Calculated properties

* Au₅Br₄F (I4/mmm, no. 139): DFT-PBEsol D_calc 9.895 g/cc, average nearest-neighbor distance 2.514 Å, cell parameter a 9.014 Å, unit-cell edge length c 5.466 Å, average distance from the Au site to its first coordination shell 2.696 Å
* S₂Sb (C2/c, no. 15): HSE06@PBE computed direct band gap 1.235 eV
* GaSbTi (Fdd2, no. 43): DFT-PBEsol largest Ti–ligand distance in the first coordination shell 3.460 Å
* LuO₃Y (P3m1, no. 156), 50% unlike-species pairs, P3m1 ordering: DFT-PBE configurational energy relative to the ordered P3m1 structure containing 33% unlike pairs -1.177 meV atom⁻¹
* Bi2Sb2S3Te3 (R3m): PBE+D3(BJ) K_0 40 GPa
* CHfSiV (R3m, no. 160): DFT-r2SCAN formation energy -0.54 eV atom⁻¹
* CGePbS (P3m1, no. 156): PBE+D3 (remark: without LO-TO splitting) highest optical phonon frequency at Γ 651 1/cm
* MnCo3Pt2Pd2 (Pmmm): MACE-MPA-0 (machine-learned potential) (remark: without LO-TO splitting) highest optical phonon frequency at Γ 211 1/cm
* ordered AlAs₀.₅Sb₀.₅ (R3m, no. 160), under +4.5% shear between [11̄00] and [0001]: DFT (LDA) strain energy per atom 4.676 meV atom⁻¹, shearing stress (τ) 1.284 GPa
* Ge₂Ir₃SiTi₃ (P3, no. 143): optB88-vdW computed band-gap energy 0.00 eV
* sulfur diiodide (P4₂/mnm, no. 136), at the lattice parameters of SeI₂: r2SCAN+D3(BJ) electron effective mass 0.38 m_0
* Cu4Zn4AsP3 (P-43m), +3% biaxial strain in the (001) plane, other dimensions held: DFT (LDA) computed band-gap energy 0.00 eV